Computed values

* SiC [P63]: r²SCAN shear modulus of elasticity 169 GPa, Young's modulus E 402 GPa [experiment: SiC (phase not stated): shear modulus = 179 GPa (298 K), Young's modulus = 400 GPa (fibre)]
* MnPt4 [I4/m, #87]: r²SCAN shear modulus of elasticity 74 GPa, Young's modulus E 199 GPa
* Ni10Cu2Zn4N3 [I4/mmm, #139]: r²SCAN shear modulus of elasticity 71 GPa, Young's modulus E 190 GPa
* Ba2NiGe2 [P2_1/m, #11]: r²SCAN shear modulus of elasticity 14 GPa, Young's modulus E 37 GPa
* Sc4Hf3O12 [R3]: r²SCAN shear modulus of elasticity 85 GPa, Young's modulus E 223 GPa
* Ca2CoMnSi2O10 [P-1, #2]: r²SCAN shear modulus of elasticity 80 GPa, Young's modulus E 202 GPa
* monoclinic LaTaO4: r²SCAN shear modulus of elasticity 52 GPa, Young's modulus E 132 GPa
* InNbO3 [R-3, #148]: r²SCAN shear modulus of elasticity 18 GPa, Young's modulus E 44 GPa
* Ag2BeSiSe2S2 [Pc, #7]: r2SCAN+rVV10 shear modulus of elasticity 22 GPa, Young's modulus E 59 GPa
* K2NiO2 [I4/mmm]: r2SCAN+U shear modulus of elasticity 16 GPa, Young's modulus E 42 GPa
* Ba3ScPt2Zn2O3 [P4/nmm, #129]: r²SCAN shear modulus of elasticity 30 GPa, Young's modulus E 76 GPa
* Lu2MgS4 [Fd-3m, #227]: r²SCAN shear modulus of elasticity 29 GPa, Young's modulus E 76 GPa
* K2LaSb3O10 [P23]: r2SCAN+U shear modulus of elasticity 57 GPa, Young's modulus E 145 GPa
* CsPt3In4Ga2 [P3m1]: r2SCAN+rVV10 shear modulus of elasticity 11 GPa, Young's modulus E 31 GPa
* Ca6Bi2S9 [P-31m]: r2SCAN+rVV10 shear modulus of elasticity 37 GPa, Young's modulus E 92 GPa
* Hg2Br3F [C2/m, #12]: r2SCAN+rVV10 shear modulus of elasticity 5 GPa, Young's modulus E 13 GPa